Calculated properties

## bare monoclinic-phase HfO2 (-111) substrate, surface Hf atom (bonded to 5 O, and to I of the adsorbate; 0.8 Å below the adsorbate-free surface's top heavy atom) beside reacted TiI4 (split into I3Ti (on Hf and O) and I (on Hf)), coverage 0.76 per nm²
r2SCAN on r2SCAN+rVV10 geometries results
remark: other products may be lower
Bader charge of Hf (ground state): 2.56 e
Bader charge of Hf (with the core hole, counting its charge): 2.68 e